First-principles data

Task: estimate the MS-PBEl result for the neutral aluminum vacancy (4-fold site) in Ba₂MgAl₃Ge₄ (barium magnesium aluminum germanide) in P-4m2, #115 (30-atom supercell).
Answer: electronic density of states near the Fermi level (within about 0.4 eV) 0.189 states/eV per atom

Q: What does GGA-PBEsol give for zirconium incorporated on the niobium sublattice (site 3 of 4) in Nb₄IrPd₃Si₄ (niobium iridium palladium silicide) in Pm, #6 (1 out of 8)?
A: The electronic density of states near the Fermi level (within about 0.4 eV) is 0.528 states/eV per atom.

Task: estimate the r2SCAN+rVV10 result for the neutral barium vacancy in BaFeNiP₂ (barium iron nickel phosphide) in C2, #5 (30-atom supercell).
Answer: electronic density of states near the Fermi level (within about 0.4 eV) 0.491 states/eV per atom, total magnetic moment per cell 0.000 μ_B and maximum local spin moment 2.392 μ_B

Task: estimate the GGA-PBEsol result for Ti₂PtPd intermetallic in Cmmm, #65.
Answer: electronic density of states near the Fermi level (within about 0.4 eV) 1.062 states/eV per atom